| Compound | System | Method | Remark | Oxygen-17 quadrupolar coupling C_Q [MHz] |
|---|---|---|---|---|
| amorphous InGaZnO4 | O atom (bonded to 2 In and 1 Ga; 2.86 Å from the defect) at interstitial H (charge +1; as a hydroxyl; nearest metals Zn at 2.5 Å, Ga at 2.5 Å, In at 2.6 Å, In at 3.4 Å and In at 3.4 Å) | LAK on r2SCAN geometries | such values missed their lab check; a learned potential made the glass | 3.57 |